DFT results

Task: estimate the WC result for Y-site K in YB6 (space group Pm-3m) (on 1 of 4 sublattice sites) (remark: doubtful: it includes the strain energy of another functional's geometry).
Answer: energy of substitution 1.3 eV

Q: What does SCAN+rVV10 give for W substituting for Zr in ZrTa2Si2 (space group P4/mbm) (1 in 6) (remark: doubtful: it includes the strain energy of another functional's geometry)?
A: The energy of substitution is 1.7 eV.

Task: estimate the GAM result for Co-site Ir in CaCoGa4 (space group P21/m) (on 1 of 4 sublattice sites) (remark: doubtful: it includes the strain energy of another functional's geometry).
Answer: energy of substitution -0.4 eV

Task: estimate the HSE result for Se-site Ru (site 1 of 2) in epsilon-InSe (space group P-6m2) (on 1 of 16 sublattice sites) (remark: doubtful: it includes the strain energy of another functional's geometry).
Answer: energy of substitution 4.3 eV

Q: What does GGA-PBEsol give for O-site H in zircon GdVO4 (on 1 of 24 sublattice sites)?
A: The energy of substitution is 4.8 eV.

Q: What does BEEF-vdW give for Ti-site Fe (site 2 of 2) in Zr4Ti3N7 (space group P-1) (on 1 of 6 sublattice sites) (remark: doubtful: it includes the strain energy of another functional's geometry)?
A: The energy of substitution is 4.3 eV.

Q: What does MACE-MPA-0 (machine-learned potential) give for Pd substituting for Cu in Ag2CuSn (space group P4/mmm) (1 in 8)?
A: The energy of substitution is -1.0 eV.

Q: What does HSE give for Ga-site Cd (site 1 of 5) in InGa5P2As4 (space group Pmm2) (on 1 of 10 sublattice sites) (remark: doubtful: it includes the strain energy of another functional's geometry)?
A: The energy of substitution is 1.6 eV.

Q: What does r2SCAN+rVV10 give for Ni-site Pt (site 1 of 2) in MgNi2IrO6 (space group R3) (on 1 of 8 sublattice sites) (remark: doubtful: it includes the strain energy of another functional's geometry)?
A: The energy of substitution is 2.4 eV.

Task: estimate the r²SCAN result for In-site Ge (site 1 of 3) in YSc2In3N6 (space group Pmm2) (on 1 of 6 sublattice sites).
Answer: energy of substitution 1.7 eV

Task: estimate the TM result for Ge-site Si in clinopyroxene MgGeO3 (on 1 of 8 sublattice sites) (remark: doubtful: it includes the strain energy of another functional's geometry).
Answer: energy of substitution -3.2 eV

Task: estimate the HSE result for Cl substituting for O in Sr5Bi2O2 (space group P4/mmm) (1 in 8) (remark: doubtful: it includes the strain energy of another functional's geometry).
Answer: energy of substitution 2.1 eV